Simulation summary

With r2SCAN, we obtain for V3Te2Se2 [C2/m] (FM ordering) (remark: doubtful: it relaxed to a cell whose proportions differ from the given one's by over 8%) a net moment of 1.00 μB per atom.

Calculations on Xe [Fm-3m] with PET-MAD-S 1.6+D3(BJ) (machine-learned potential) yield a volume of 59.0 Å³ per atom.

Calculations on Mo2ZnO4 [Fd-3m] (+1.5% uniaxial deformation along [110], cell otherwise fixed) with WC yield a calculated band gap of 0.00 eV.

With vdW-DF3-opt2, we obtain for Zr2WReS8 [Pmm2] a density of states within about 0.4 eV of the Fermi level of 0.434 states/eV per atom.

With r²SCAN+D3(BJ), we obtain for C6H9N3S2 [P21] (biaxially strained by +2.4% in the (001) plane) a longest distance from S to its first shell of neighbours of 1.678 Å and a strain normal to the (001) plane of -0.331 %.

With LDA, we obtain for As2Te3 [C2/m] (remark: doubtful: a label or description may not fit the structure that was computed) a calculated smallest direct gap of 0.248 eV. As measured, As2Te3 (monoclinic, C2/m) has a band gap of 1.0 eV (0 K).

With r2SCAN, we obtain for GdNi4Ga2Al [R-3m] a volume of 14.3 Å³ per atom.

With PET-OMat-S (machine-learned potential), we obtain for Ni3AuZn [C2/c] (remark: without LO-TO splitting) a top optical phonon of 247 cm⁻¹.